H* on Mo(110) with 2.7 pre-adsorbed CH2CHCH2* per nm², 1.12 nm² surface supercell
functional: rev-vdW-DF2
remark: this method missed its lab check on clean surfaces
formation energy (against H2(g)): -0.71 eV
change in adsorption energy from the clean surface (positive if weaker): 0.00 eV

clean cobalt (0001) surface, reaction aniline → NHPh* + H* (by N-H scission), cell footprint 0.84 nm², gas pressure set to 10 Pa
functional: transition-state theory on r²SCAN+rVV10
remark: this method missed its lab check on sticking probabilities
Arrhenius activation energy of the reaction from the adsorbed state (250 °C): 0.72 eV
log10 of the prefactor of the reaction from the adsorbed state in s⁻¹ (250 °C): 13.1
log10 of the rate constant of the reaction from the adsorbed state in s⁻¹ (250 °C): 6.2
log10 of the reverse rate constant in s⁻¹ (250 °C): 4.5
log10 of the reaction probability per collision (250 °C): 0.0

(110)-oriented 180° domain boundary in polar orthorhombic Zr0.75Hf0.25O2, space group Pca2_1, with the tetragonal pattern kept and the polar layers in register, cations ordered with one Hf in each 12-atom cell
functional: HSE06 on r²SCAN+rVV10 geometries
remark: not checked against measurements; the cell's two walls differ
wall energy: 279.6 mJ/m²
barrier for the whole wall to move one step (with oxygen staying in its cation tetrahedron): 47.3 mJ/m²

the reaction Ir(C2H4)(Cp)* → Ir(Cp)* + C2H4* on Al/Ir-terminated IrAl(110)
functional: harmonic transition-state theory on r²SCAN+rVV10//rev-vdW-DF2
remark: the same calculation in rev-vdW-DF2 missed its lab check on barriers
log10 of the forward rate constant in s⁻¹ (200 °C): -0.5
log10 of the forward rate constant in s⁻¹ (300 °C): 2.1
log10 of the forward rate constant in s⁻¹ (400 °C): 3.9
log10 of the backward rate constant in s⁻¹ (300 °C, per site at unit coverages): -3.1

silicon (111), monolayer chlorine-terminated (one Cl per top Si atom), after 5.2 Cl per nm² are replaced by fluorine, surface unit cell of 1.15 nm²
functional: HSE06//r²SCAN+rVV10
remark: r2SCAN+rVV10 missed its lab check on level shifts
highest occupied level of the slab's upper half (relative to vacuum): -6.74 eV
lowest unoccupied level of the slab's upper half (relative to vacuum): -5.12 eV

the gas-phase dissociative ionization e⁻ + Ir(MeCp) → Ir⁺ + MeCp + 2 e⁻
functional: ωB97M-V//ωB97X-D3(BJ)
remark: not checked against measurements; includes a large, rough spin-orbit shift; a ground state's spin is unsure
thermochemical threshold energy at 0 K: 11.69 eV

single N-for-O substitution in an amorphous oxide with cation composition In:Ga:Zn = 3:1:2, at an O site originally bonded to Zn at 1.94 Å, Ga at 1.95 Å, Zn at 2.06 Å, In at 2.24 Å
functional: HISS
remark: a learned potential made the glass; not checked against measurements, and a related check on crystals missed; one site in one model; may include the glass's own relaxation
transition level below conduction band (+1/-1): 1.17 eV
transition level above valence band (+1/-1): 1.80 eV

clean copper (111) surface, H2 adsorbed on a full inhibitor layer of ethanethiol (bound by EtSH → C2H5S* + ½ H2; 6.1 per nm²), 1.48 nm² surface unit cell
functional: r²SCAN+rVV10
remark: this method missed its lab check on layers' densities and losses
molecular adsorption energy (negative if bound): -0.03 eV

two-atom system of uncharged Zr and Mo in free space, lowest-energy electronic solution found, vs. two non-interacting atoms
functional: scalar-relativistic r²SCAN
remark: not checked against measurements; r2SCAN's free Zr atom has a configuration that isn't the lowest in CCSD(T)
interaction energy (1 Å apart): 183.9 eV
interaction energy (1.1 Å apart): 110.6 eV
interaction energy (1.2 Å apart): 66.10 eV
interaction energy (1.3 Å apart): 38.63 eV
interaction energy (1.4 Å apart): 21.55 eV
interaction energy (1.5 Å apart): 11.04 eV

amorphous Ga2O3 (a-Ga2O3), O atom (neighbours Ga at 1.90 Å (which has 4 O), Ga at 2.00 Å (4 O), Ga at 2.12 Å (4 O), Ga at 2.14 Å (5 O); 2.28 Å from the defect) at an O vacancy (charge 0; the missing O was bonded to 3 Ga; nearest metals Ga at 1.5 Å, Ga at 1.7 Å, Ga at 2.0 Å, Ga at 2.8 Å and Ga at 3.1 Å)
functional: r²SCAN ΔSCF
remark: not checked against measurements; a learned potential made the glass
core-level O 1s binding-energy shift (relative to its element's mean in the defect-free film): 0.64 eV

amorphous SiO2 with 4.1 OH per nm², Mo(CO)6 adsorbed on a full inhibitor layer of butyltrihydroxysilane (bound by Si(nBu)(OH)3 + H* → SiC4H11O2* + H2O; 2.8 per nm²), 1.45 nm² cell
functional: transition-state theory on HSE06-D3(BJ)//r²SCAN+rVV10
remark: not checked against measurements; one patch of a glass that a learned potential made; the slab has a lower form; with estimated vibrations
Arrhenius activation energy of molecular desorption (250 °C): 0.60 eV
log10 of the rate constant of molecular desorption in s⁻¹ (150 °C): 9.2
log10 of the rate constant of molecular desorption in s⁻¹ (250 °C): 10.6
log10 of the rate constant of molecular desorption in s⁻¹ (350 °C): 11.5

amorphous 1:1:2 indium-gallium-zinc oxide, O atom (neighbours Ga at 1.88 Å (which has 4 O), Zn at 1.96 Å (3 O), Zn at 2.06 Å (4 O), Zn at 2.17 Å (4 O); 2.98 Å from the defect) at an O vacancy holding one H (charge -1; as H on metal; the missing O was bonded to 1 In, 1 Ga and 2 Zn; nearest metals Zn at 2.0 Å, Ga at 2.0 Å, In at 2.1 Å, Zn at 2.3 Å and Zn at 3.4 Å)
functional: LAK ΔSCF on r²SCAN geometries
remark: not checked against measurements; a learned potential made the glass; it may ionize in a larger cell; metals trap two of the electrons, and in HSE06 such forms are almost never as stable as charge +1; without the cell's charged background, about 0.2 eV higher per unit of positive charge
core-level O 1s binding-energy shift (relative to its element's mean in the defect-free film): 0.68 eV

reaction Ru(cymene)* → Ru* + cymene* on Ru(0001), cymene: p-cymene
functional: optB88-vdW//rev-vdW-DF2
remark: this method puts whole depositions too far uphill
reaction energy (each species adsorbed separately): -0.08 eV

conversion of [Cd(H2O)7]²⁺ to dissolved [Cd(C2O4)(H2O)4] in water with uptake of one C2O4²⁻ and loss of 3 H2O, ligand, in any protonation state: oxalate
functional: r²SCAN-D4/SMD//B3LYP-D4 with no outer waters
remark: the same calculation in ωB97M-V/SMD missed its lab check; the method's mean absolute error on like measurements is 8.8 log units
log10 of the binding constant at 25 °C: 11.6

reaction Al(acac)* → Al* + acac* on Al-terminated RuAl(100), acac: acetylacetonate
functional: r²SCAN+rVV10//rev-vdW-DF2
remark: the same calculation in rev-vdW-DF2 missed its lab check
activation barrier from the adsorbed reactant: 1.33 eV

gas-phase dissociation GeMe3(NC4H8) → GeMe3 + NC4H8, ligand: pyrrolidino
functional: r²SCAN-D4//ωB97X-D3(BJ)
remark: not checked against measurements
bond dissociation energy at 0 K: 2.91 eV

acetic acid adsorbed on clean Ti(0001), molecular adsorption, coverage 0.84 nm⁻²
functional: vdW-DF2
remark: the same calculation in r2SCAN+rVV10 missed its lab check; at best metastable, as a reacted form is lower in r2SCAN+rVV10
adsorption energy (negative if bound): -2.30 eV

amorphous HfO2 with 6.7 OH per 100 Å² of surface, reaction O-[C4H12NSi]* + HfCp2Cl2 → O-Hf(C5H5)2Cl* + [C4H12NSi]Cl (HfCp2Cl2 = dichlorobis(cyclopentadienyl)hafnium) at a full inhibitor layer of bis(dimethylamino)dimethylsilane (bound by SiMe2(NMe2)2 + H* → SiC4H12N* + C2H7N; 1.7 per nm²), cell footprint 1.19 nm², gas pressure set to 10 Pa
functional: transition-state theory on ωB97M-V//r²SCAN+rVV10
remark: not checked against measurements; from a constrained structure, not a true saddle; one patch of a glass that a learned potential made; the final products' energy is unknown; with estimated vibrations
log10 of the net rate per site in s⁻¹, ignoring competing reactions (150 °C): -36.1
log10 of the net rate per site in s⁻¹, ignoring competing reactions (250 °C): -29.3
log10 of the net rate per site in s⁻¹, ignoring competing reactions (350 °C): -24.6

NH* on Rh(211)
functional: rev-vdW-DF2
shortest bond from adsorbate N to surface Rh: 1.97 Å
N-H bond length within the adsorbate: 1.03 Å

aqueous-phase Si–Cl bond breaking by F⁻ attack on a Si(SiH3)3–Cl cluster representing silicon after halogen etching, associative pathway, 6 additional explicit waters, etchant concentration 1 mol/L
functional: LC-ωPBE-D3(BJ)/SMD//B3LYP-D4
remark: this method missed its lab check; rough, as its top isn't a saddle
Gibbs energy barrier at 25 °C (largest rise from the reactants or any minimum reached first): 51.1 kJ/mol
log10 of the Eyring rate per bond in s⁻¹ (25 °C, 1 mol/L of etchant): 3.8

dissociative electron capture by gaseous AlH3(AsH3) to give AlH2(AsH3)⁻ and atomic hydrogen
functional: PBE0-D3(BJ)//ωB97X-D3(BJ)
remark: not checked against measurements
thermochemical threshold energy at 0 K: 2.47 eV

product-complex minimum on the gas-phase potential energy surface for the protolysis GaF3 + HI → GaF2I + HF, singlet spin state
functional: r²SCAN-D4//ωB97X-D3(BJ)
remark: not checked against measurements
enthalpy at 298 K relative to the separated reactants: -100.3 kJ/mol

F on O's site in amorphous Ga-Zn oxide (Ga:Zn = 2:1), at an O site originally bonded to Ga at 1.83 Å, Ga at 1.94 Å, Zn at 2.09 Å, Fermi level at the conduction band minimum, against ½F2 and ½O2
functional: DFT-HSE06
remark: a learned potential made the glass; not checked against measurements; one site in one model
formation energy (charge +1): -0.33 eV
formation energy (charge -1): 0.70 eV

one F atom replacing one O atom in a-InGaZnO4 cooled at a rate of 270 K ps⁻¹, mean over 3 sites with 1 In + 1 Ga + 1 Zn around the defect's anion, Fermi level at the conduction band minimum, against ½F2 and ½O2
functional: DFT-HSE06
remark: a learned potential made the glass; not checked against measurements
formation energy (charge +1): -0.57 eV